formula	case	theory	remark	intrinsic-atomic-orbital (IAO) charge of Si (ground state) [e]
nitrided Si(001)/SiO2 stack	Si atom (bonded to 3 O at 1.61 to 1.63 Å and 1 N at 1.72 Å; 0.9 Å into the amorphous SiO2 from the interface) in a stack	HSE06 hybrid DFT	one small model of the interface	1.75